[DFT-PBEsol] BaSrBi3Sb3 in P-4m2 (remark: doubtful: the cell and its end members may not have kept one structure): mixing energy relative to BaSrBi6 and BaSrSb6 in the P4/mmm structure = -0.074 meV atom⁻¹